First-principles data

With DFT-r2SCAN, we obtain for BaHf(BO3)2 (space group R-3c) a bulk modulus K of 100 GPa.